First-principles data

At the GGA-PBEsol level, the band of the Hf-F stretch of F bonded to two Hf (mixed with the antisymmetric Hf-F stretch of F bonded to three Hf; the higher in wavenumber of 2 such; 9 modes per cell) on fluorinated monoclinic HfO2(-111), with 18.3 F per nm² (lateral cell size 1.3 nm²) shows a mean bond distance of the stretching bonds of 2.016 Å.
At the r2SCAN ΔSCF on r2SCAN+rVV10 geometries level, a surface In atom (bonded to 3 P, and to N of the adsorbate; 0.4 Å below the adsorbate-free surface's top heavy atom) beside the adsorbed product of the step Ti(NMe2)4 → Ti(NMe2)3* + NMe2* on InP(110) (clean surface) (areal coverage of 0.68 per square nanometer) (remark: its lab check passed, but had no case like this; the product may have lower forms) shows an In 3d5/2 core-level shift with respect to the substrate line of -0.03 eV, an In 3d5/2 BE shift from the substrate line (initial-state part only) of -0.19 eV and a ΔBE_final(In 3d5/2) vs. substrate peak of 0.16 eV.
According to r2SCAN+rVV10, the reaction Si-O + CH3OH → Si-OCH3 + H-O of one molecule with one Si-O bond in amorphous HfSiO4 (at one 1.62 Å bond picked for a low transition state, with the attacked Si bonded to 4 O, and the leaving O to 1 Si and 2 Hf at angles of 93° and 171° to the bond, before the molecule comes) (remark: a learned potential made the glass) has a Bader effective charge of the Si being attacked of 3.24 e and a Bader charge of the leaving oxygen of -1.50 e.
At the LAK on r2SCAN geometries level, W_Zn-doped Zn2SnO4 (P4122) at 6.25% site fraction, 1.5×10²¹ W/cm³ (neutral dopant in a periodic supercell, site coordinated by 6 O, undoped r2SCAN lattice parameters, site symmetry 2, without SOC) (remark: the same calculation in HSE06 missed its lab check) shows a calculated band-gap change ΔE_g for jellium electron doping of the pure host to the same carrier concentration of -0.008 eV, an absorption-edge upshift ΔE (undoped host + jellium, same electron concentration n) of 1.353 eV, an optical mass of the pristine host at the same free-electron density with compensating jellium of 0.465 m₀ and an unscreened plasma frequency of the undoped host with the same number of electrons in a jellium background of 2.14 eV.
According to PBEsol on rescaled r2SCAN geometries, O bound to the Si vacancy in Ti3SiC2 (space group P6_3/mmc) (remark: not checked against measurements; the lowest interstitial has a host atom off its site, which may take a high barrier to reach) has a log10 of the vacancy-to-host-atom ratio at which half of the oxygen is trapped at 100 °C of -16.5, a log10 of the vacancy-to-host-atom ratio at which half of the oxygen is trapped at 400 °C of -9.3 and a log10 of the vacancy-to-host-atom ratio at which half of the oxygen is trapped at 800 °C of -5.9.
At the DLPNO-CCSD(T)/CBS//B3LYP-D4 plus ωB97M-V/SMD solvation level, acidic Si–O hydrolysis (cluster: SiF3-OSiH3, model for: SiO2, etchant: aq. H3O⁺) (4 added explicit waters, c(etchant) = 1 mol/L, along the associative path) (remark: this method missed its lab check; probably too high, as the hydronium must stay beside the bond) shows a relative Gibbs energy of the post-reaction complex (25 °C, separated reactants as zero) of 49.9 kJ mol⁻¹.
At the HSE06-D3(BJ)//r2SCAN+rVV10 with a ωB97M-V cluster correction level, the reaction N-SiH(NH2)(NMe2)* + NH3 → N-SiH(NH2)2* + HNMe2 (co-reactant's ligand exchange; following N-H* + SiH(NMe2)3 → N-SiH(NMe2)2* + HNMe2 and then N-SiH(NMe2)2* + NH3 → N-SiH(NH2)(NMe2)* + HNMe2; the grafted Si is bonded to one NH of the surface) on β-Si3N4(0001) with 6.0 NH2 and 6.0 NH per nm² (1.50 nm² cell) (remark: not checked against measurements) shows an adsorption energy E_ads of the reactant (negative = exothermic) of -0.34 eV, an E_rxn (non-interacting reactants to non-interacting products) of 0.16 eV, a reaction energy ΔE from non-interacting reactants to adsorbed products, desorption not included of -0.21 eV and an energy of desorption of the volatile reaction product of 0.37 eV.
At the PBEsol + non-self-consistent spin-orbit coupling on rescaled r2SCAN geometries level, a free-standing [2-1-10] NW (diameter 1.35 nm) of Al3Ir (space group P6_3/mmc) (40 atoms/cell, cell formula Al30Ir10, 300 K, I ∥ wire axis) (remark: not checked against measurements) shows a conductance in the ballistic limit of 7.56 G₀, a ballistic Landauer conductance per cross-sectional area G/A of 0.409 ×10¹⁵ S/m², a bulk-normalized ballistic conductance per area of 1.53 and a ratio of electrical conductivity to that of the bulk for a common constant relaxation time of 1.08.
At the HSE level, interstitial O near the Ge(001)/Al2O3 interface (1.5 Å into the Ge from interface 2, the lower (001) face of Ge against Al2O3, bonded to 2 Ge at charge 0, bonded to 1 Al + 2 Ge at charge -2) (remark: one site in one model) shows an integrated spin density in charge state -2 of 0.00 μ_B, a shortest bond length of the O atom, to Ge, charge state -2 of 1.809 Å and a partial charge of the oxygen atom from intrinsic atomic orbitals, charge state -2 of -0.83 e.
According to PBEsol at r2SCAN's lattice, a pair made of a fluorine dopant on a carbon site and a carbon vacancy defect in 4H-SiC (4H structure, charge state +2, defect point group C1) has a F–Si separation averaged over 2 neighbours of the defect's fluorine atom (96-site supercell, single-k-point sampling) of 1.938 Å.
According to HSE, a beryllium dopant on a gallium site in β-Ga2O3 (charge +1, spin 1, on the Ga site with 4 O at a mean 1.84 Å, about C1 symmetry, nucleus: O with 1 Be at 1.79 Å and 2 Ga at 2.15 to 2.18 Å, with the most spin) (remark: a lower, rearranged state exists) has an isotropic ¹⁷O hyperfine constant A_iso of -27.9 MHz, an anisotropic part b of the ¹⁷O hyperfine interaction (A∥ = a_iso + 2b) of -65.9 MHz, a ¹⁷O quadrupole coupling constant of -14.1 MHz, an EFG asymmetry parameter η of 0.17, a Voronoi atomic spin population ρ of 0.928 electrons and a s-projected spin magnetization within the atom's PAW sphere of 0.014 electrons.
At the optB86b-vdW level, a WSSe/WSSe bilayer whose lower layer has its S side up and upper layer its S side down (Se-W-S then S-W-Se from the bottom), sliding from AbA BcB to AbA CaC (8 GPa pressure applied perpendicular to the layers, first letter is the lowest site, anion sites in capitals) (remark: not checked against measurements) shows a unit-cell parameter frozen at the single-layer value of 3.232 Å, a change in the electrostatic potential offset (upper vacuum plateau minus lower) of 321.3 mV, a switchable P_2D (half the absolute change in vertical dipole per area) of 1.422 pC/m, a 2D elastic tensor component C11 of one layer of 138.3 N/m and a 2D elastic tensor component C12 of one layer of 26.7 N/m.
According to r2SCAN on rescaled PBEsol geometries, an isolated 1.7 nm thick (10-10) slab of Co (space group P6_3/mmc) (16 atomic layers thick, both Co surface layers 0.71 Å above the subsurface layer as cut, current in the [0001] direction at 300 K) (remark: not checked against measurements) has a ballistic-limit G/W (chemical potential shift Δμ = -0.2 eV) of 23.0 G₀/nm, a ballistic-limit G/W (chemical potential shift Δμ = -0.1 eV) of 22.9 G₀/nm, a ballistic-limit G/W (chemical potential shift Δμ = +0.1 eV) of 24.6 G₀/nm and a ballistic-limit G/W (chemical potential shift Δμ = +0.2 eV) of 24.9 G₀/nm.
According to r²SCAN, interstitial H at the coincidence interface of C54 TiSi2(001) with N-terminated wurtzite AlN(000-1) (solute density one per 0.79 nm², 4:9 coincidence cell, 0.1° rotation, AlN strained by 2.5% and 1.9%, cell setting with a shortest and c longest) (remark: not checked against measurements; an idealized interface, with no sites tried inside the AlN; on the faces it's nearly two separate defects; the conductor would break within itself first; the fracture surfaces are metastable) has an E_seg,FS (interstitial site in bulk TiSi2, solute on the TiSi2 fracture surface, negative if favourable) of -1.59 eV.
According to PBEsol ΔSCF on HSE06 geometries, an O atom (bonded to 2 Si at 1.60 to 1.64 Å with an angle of 157°; 2.2 Å from the defect's centre; 3.1 Å into the amorphous SiO2 from the interface at the Ga face (0001) of GaN) at an O vacancy (charge 0; 2.5 Å into the amorphous SiO2 from the interface at the Ga face (0001) of GaN) in a stack of SiO2/GaN structure with polar interfaces (remark: atoms' shifts narrowly missed their lab check; one small model of the interface) has a ΔE_B(O 1s) relative to the same atom in the defect-free system of -0.14 eV, an O 1s initial-state shift referenced to the same atom without the defect of 0.06 eV and a final-state contribution to the O 1s core-level shift relative to the same atom without the defect of -0.20 eV.
At the HSE06 ΔSCF on r2SCAN+rVV10 geometries level, an N atom (in a molecule with no bond to the surface; bonded to H, C and Si; accepting an H bond from O) of intact adsorbed SiH2(NHtBu)2 on α-Al2O3 (0001) (hydroxylated, bridging OH: 15.3 nm⁻²) (areal coverage of 0.73 per square nanometer) (remark: its lab check passed, but had no case like this) shows a binding energy E_b of the nitrogen 1s level with respect to the vacuum level of the surface without adsorbates (calibrated to one measured line) of 402.91 eV.
At the DD-PBE0 on HSE06 geometries level, a pair made of a sulfur dopant on a nitrogen site and a gallium vacancy defect in wurtzite GaN (space group P6_3mc) (charge -1, spin 1/2, about C1 symmetry, nucleus: Ga with 4 N at 1.92 to 1.95 Å, 1.94 Å from the atom with the most spin) (remark: the isotropic part lacks core polarization) shows a Fermi contact term for ⁶⁹Ga of -92.9 MHz and a dipolar hyperfine coupling T(⁶⁹Ga) (A∥ = A_iso + 2T) of 3.36 MHz.
At the HSE level, a calcium dopant on a bismuth site in paraguanajuatite (Bi2Se3) (remark: this method missed its lab check) shows a highest stable charge state of 0.00 e and a minimum stable charge state of -1 e.
According to r2SCAN+rVV10, the reaction GeH3CH3(g) → GeH2CH3* + H* (dissociative adsorption) at neighbouring atoms of two dimers in one row (bare Si and bare Si) on Si(001)-(2×1):H surface, apart from the reacting sites (2.36 nm² slab cell) (remark: this method missed its lab check on barriers) has an activation barrier from the adsorbed state of 0.07 eV, an apparent barrier referenced to separated reactants of -0.28 eV and an E_a,rev of 2.35 eV.
According to r²SCAN, O_i diffusion in V2AlC (space group P6_3/mmc) (highest saddle point for diffusion in the (001) plane, O coordinated by 2 Al and 1 V) (remark: rough, from a coarse k-mesh) has a V_rel of 6.7 Å^3.
According to HSE, a silver dopant on a barium site in tetragonal BaTiO3 (Δμ_i = 0 for all elements, relative to the elemental phases) (remark: the perfect host is probably unstable at 0 K; not checked against measurements) has a defect formation energy with E_F halfway between the VBM and CBM of 6.72 eV, a thermodynamically stable charge state at E_F = E_VBM + E_g/2 of -1 e, a formation energy in the +1 charge state with the Fermi level at the valence band maximum of 6.58 eV and a formation energy in the -1 charge state with the Fermi level at the valence band maximum of 8.39 eV.
According to r2SCAN+rVV10, the reaction 1/2 O2(g) → O(surface) on O-covered Ag(111) at a coverage of 3.5 O atoms/nm², starting from the clean surface (lateral cell area of 0.86 nm²) (remark: this method missed its lab check) has a mean ΔE_rxn from zero up to this coverage of -0.60 eV and a mean ΔE_rxn from 1.2 nm⁻² up to this coverage of -0.58 eV.
According to r²SCAN, a (110) slab of Pt2Si (space group I4/mmm) (16.7 Å slab model cleaved along a stepped path, 5.58 Å by 5.96 Å cell, Si atom 2.38 Å deeper than the atom nearest the vacuum) has a net Bader charge of 1.60 e and a minimum Si-Pt distance of 2.45 Å.
According to HSE06 on r2SCAN geometries, Cd-doped InAlP2 (P-4m2, 1.4×10²¹ cm⁻³, 12.5% of In sites substituted) (long-range-ordered alloy, regularly spaced neutral dopants, constrained to the pristine r2SCAN cell, no SO coupling) (remark: this method missed its lab check) has a calculated ΔE_g on doping (host-like band edges) of -0.074 eV.
At the PBE0-D3(BJ)/SMD//B3LYP-D4 with no outer waters level, the aqueous complexation reaction [Ce(H2O)8]³⁺ + C3H6NO2⁻ = [Ce(C3H6NO2)(H2O)7]²⁺ + H2O (ligand, in any protonation state: L-alaninate) (remark: the same calculation in ωB97M-V/SMD missed its lab check; the method's mean absolute error on like measurements is 10.0 log units) shows a log10 of the stability constant at 25 °C of 10.0.
According to RPBE//r2SCAN+rVV10, the etch step *ZnF + HF(g) → *ZnF-F + H (on 1 O), where F is shared with Zn and Zn (HF splitting its H-F bond) on fluorinated wurtzite ZnO(10-10), with 11.9 F per nm² (at a site with one Zn that starts bonded to O at 1.88, O at 1.93, O at 1.99 and F at 2.05 Å, 1.34 nm² cell) (remark: not checked against measurements; a higher saddle may lie on the way; the saddle covers only a later part of the step; the saddle covers only part of the step; the surface is metastable, as it has a lower form) has an E_a,rev of -0.16 eV.
At the B3LYP-D4/C-PCM level, the fifth transition state in the aqueous cleavage of the Si-O bond of SiF3-OSiH3 (a cluster model of SiO2) by H3PO4 (1 further explicit water, etchant at 1 mol/L, associative path; at this point: Si-O breaks) shows a Si-O bond distance (bond to the leaving group) of 2.391 Å and a magnitude of the imaginary frequency ν‡ of 81 cm-1.
At the r2SCAN+rVV10 level, the reaction O-H* + Si2Cl6 → O-Si(SiCl3)Cl2* + HCl (first ligand exchange; SiCl3 = trichlorosilyl) on OH-terminated anatase TiO2(001) with 4.7 terminal OH groups per nm² (1.28 nm² slab cell) (remark: not checked against measurements; other bonds change too) shows a reaction energy with both reactants and products at infinite separation of -0.10 eV, a product-complex energy relative to the separated reactants (products adsorbed, not yet desorbed) of -0.18 eV and a desorption energy of the volatile product of 0.08 eV.
According to ωB97M-V//ωB97X-D3(BJ), gaseous ZrCl4(NCMe) (name: (acetonitrile)tetrachlorozirconium) (remark: not checked against measurements; the ion may have a lower form) has an adiabatic electron affinity including structural rearrangement of the anion of 1.42 eV.
According to LC-ωPBE-D3(BJ)/SMD//B3LYP-D4, the aqueous cleavage of the Si-N bond of Si(NHSiH3)(NH2)2-NH2 (a cluster model of silicon nitride) by H3PO4 with H3O⁺ (3 further explicit waters, etchant at 1 mol/L, its parts already together, an alternative to the lowest path found, associative path) (remark: this method missed its lab check; ωB97M-V's Si-N barriers are far below those from measured etch rates) has a free energy of activation ΔG_act (25 °C, max. rise from reactants or any prior minimum) of 46.1 kJ mol⁻¹.
According to optB88-vdW//rev-vdW-DF2, Al(EtCp)(CH3)2 adsorbed on Al/Ru-terminated RuAl(110) (remark: the same calculation in rev-vdW-DF2 missed its lab check on binding energies; an adsorbate's ring lies on the surface, and has nearly left its metal) has a harmonic Gibbs free energy of adsorption at 10 Pa and 200 °C of -1.32 eV, a harmonic Gibbs free energy of adsorption at 10 Pa and 300 °C of -0.96 eV and a harmonic Gibbs free energy of adsorption at 10 Pa and 400 °C of -0.62 eV.
At the harmonic transition-state theory on r2SCAN+rVV10//rev-vdW-DF2 level, the reaction CHC* → C2* + H* on Si/Ti-terminated C54-TiSi2(131) (axes a < b < c) (remark: the same calculation in rev-vdW-DF2 missed its lab check on barriers) shows a log10 k_fwd (s⁻¹) at 200 °C of 3.6, a log10 k_fwd (s⁻¹) at 300 °C of 5.3, a log10 k_fwd (s⁻¹) at 400 °C of 6.5 and a log10(k_rev/s⁻¹) at 300 °C, per site at unit coverages of 6.1.